Simulation summary

Compound & Symmetry & System & Functional & Remark & Net spin on the atom (in its Voronoi cell) [electrons] \\
\hline
α-quartz SiO$_{2}$ & P3$_{2}$21 & substitutional Ga impurity at the Si site complexed with a substitutional Ge impurity at the Si site, charge 0, spin 1/2, about C1 symmetry, nucleus: Si with 4 O at 1.60 to 1.62 Å, 3.97 Å from the atom with the most spin & r2SCAN on HSE06 geometries & HSE06, which gave the structure, may spread the hole too far & -0.001 \\